With r2SCAN on r2SCAN+rVV10 geometries, we obtain for a surface Cu atom (bonded to 9 Cu, and to O of the adsorbate; 0.1 Å above the adsorbate-free surface's top heavy atom; one of 2 alike) beside intact adsorbed Hf(OMe)4 on adsorbate-free Cu (111) facet (θ = 1.14 nm⁻²) an atoms-in-molecules (AIM) charge on Cu in the ground state of 0.20 e and a Bader atomic charge q(Cu) in the core-hole final state, hole charge counted of 0.70 e.